Q: What does DFT (r2SCAN) give for the CuZrSi<sub>2</sub> (100) surface [#129] (film thickness 5.5 Å) (remark: doubtful: it includes the strain energy of another functional's geometry)?
A: The surface energy is 2.03 J/m2.

Task: estimate the PET-OMat-S (machine-learned potential) result for RhCo [P4mm].
Answer: lowest optical phonon at the zone centre (negative if imaginary) 97.54 cm⁻¹

Task: estimate the r²SCAN+D3(BJ)-ATM result for a neutral vacancy on the Zn sublattice in ZnCdLa<sub>2</sub>As<sub>2</sub>O<sub>2</sub> [#115] (vs. pure elements, 32 atoms/cell) (remark: doubtful: it includes the strain energy of another functional's geometry).
Answer: defect formation energy 1.38 eV

Q: What does hybrid DFT (HSE06) give for the Rb<sub>2</sub>AsOF<sub>5</sub> (100) surface [#107] (film thickness 5.9 Å)?
A: The calculated smallest direct gap is 5.580 eV.

Task: estimate the BEEF-vdW result for the Al<sub>5</sub>Pd<sub>2</sub>Ba (100) surface [#71] (film thickness 10.4 Å).
Answer: work function 4.02 eV

Q: What does DFT (r2SCAN) give for ScBN<sub>2</sub> [#12]?
A: The energy of formation is -1.29 eV/atom.

Task: estimate the v2-sregTM result for a (110) slab of CrMo (~10 Å thick, outermost Cr replaced by Ti).
Answer: work function 4.90 eV

Task: estimate the r²SCAN+D3(BJ) result for HfTe<sub>2</sub>Cl<sub>2</sub> [#12].
Answer: volume 27.4 Å³/atom

Task: estimate the DFT (r2SCAN) result for the (11-20) surface of Co5NiCu [R3m] (6.1 Å film).
Answer: density of states within about 0.2 eV of the Fermi level 0.797 states/eV per atom, spin polarisation near the Fermi level -63.08 % and largest spin moment on one atom 2.125 μB

Task: estimate the DFT (LDA) result for As substituting for Se in Cu2CdSnS2Se2 [Fmm2] (1 in 8) (remark: doubtful: it includes the strain energy of another functional's geometry).
Answer: substitution energy 1.06 eV

Task: estimate the DFT-PBEsol result for a Pb substitutional on Ti in Ta<sub>2</sub>TiZrN<sub>4</sub> [#25] (on 1 of 4 sublattice sites).
Answer: substitution energy 7.20 eV

Q: What does DFT-PBEsol give for Si substituting for Ge (9-fold site) in LaRh6Ge4 [P-6m2] (12.5% Si)?
A: The density of states within about 0.4 eV of the Fermi level is 0.404 states/eV per atom.